Simulation summary

According to r²SCAN, NiPd3Si4 (P21/m) has a bulk elastic modulus of 167 GPa.